First-principles data

| Compound | Case | Method | Remark | In 3d core-level shift (CLS) from the mean In binding energy in the pristine film [eV] |
|---|---|---|---|---|
| non-crystalline InGaZnO4 formed by cooling at 270 kelvin per picosecond | In atom (with a share of the trapped electrons; neighbours O at 2.06, 2.42 and 2.43 Å; nearest metal Zn at 3.14 Å; 2.84 Å from the defect) at interstitial H (charge -1; as a hydroxyl; nearest metals In at 2.6 Å, In at 2.7 Å, Ga at 2.8 Å, In at 2.8 Å and In at 3.0 Å) | LAK ΔSCF on r2SCAN geometries | not checked against measurements; a learned potential made the glass; metals trap two of the electrons, and in HSE06 such forms are almost never as stable as charge +1; includes a lasting rearrangement of the glass; without the cell's charged background, about 0.2 eV higher per unit of positive charge | -0.42 |